Computed values

## hydrogenated amorphous silicon carbonitride (a-SiCN:H, 39 at.% H, Si36N22C28H54 cell), reaction Si-C + H2S → Si-SH + H-C of one molecule with one Si-C bond, at one 1.85 Å bond picked as typical, with the attacked Si bonded to 1 H, 1 N and 2 C, and the leaving C to 1 H and 3 Si at angles of 106°, 110° and 116° to the bond, at the transition state
r²SCAN+rVV10 results
remark: the glass is a bond-switching model
Bader effective charge of the Si being attacked: 2.76 e
partial charge (Bader) on the leaving C: -1.77 e
Bader charge q of the S from the incoming molecule: -0.51 e
Bader charge on the transferred H atom: 0.09 e

## a-SiC:H (42 at.% H, Si40C44H60), reaction Si-Si + H2 → Si-H + H-Si of one molecule with one Si-Si bond, at one 2.4 Å bond picked as typical, with the attacked Si bonded to 3 C and 1 Si, and the leaving Si to 1 H, 1 C and 2 Si at angles of 106°, 107° and 115° to the bond, before the molecule comes
r²SCAN+rVV10 results
remark: the glass is a bond-switching model
Bader effective charge of the Si being attacked: 2.21 e
partial charge (Bader) on the leaving Si: 1.09 e